Calculations on a Zn atom (bonded to 4 O; 3.09 Å from the defect) at an O vacancy holding one H (charge -1; as H on metal; the missing O was bonded to 2 Ga and 1 Zn; nearest metals Ga at 1.8 Å, Zn at 2.0 Å, Ga at 2.8 Å, Zn at 3.1 Å and Zn at 3.6 Å) in low-density amorphous structure of InGaZnO4 at 5.24 grams per cubic centimetre with r2SCAN (remark: not checked against measurements; a learned potential made the glass; it may ionize in a larger cell; metals trap two of the electrons, and in HSE06 such forms are almost never as stable as charge +1; without the cell's charged background, about 0.2 eV higher per unit of positive charge; with the core hole its sign may differ) yield an initial-state contribution to the Zn 1s binding energy shift from the average over Zn atoms in the defect-free film of 0.20 eV and a Zn 1s binding energy shift in the initial-state approximation, relative to the same atom without the defect of 0.02 eV.